Simulation summary

CuAgZnSnS4 (space group P21) was studied in r2SCAN-L (remark: doubtful: it includes the strain energy of another functional's geometry), where its alloy formation enthalpy from the Pmc21 parent compounds Cu2ZnSnS4 and Ag2ZnSnS4 equals 2.689 meV atom⁻¹.
Cu3AgZn2Sn2S8 (space group P1) was studied in r2SCAN+SOC, where its alloy formation enthalpy from the Pmc21 parent compounds Cu2ZnSnS4 and Ag2ZnSnS4 equals 5.335 meV atom⁻¹.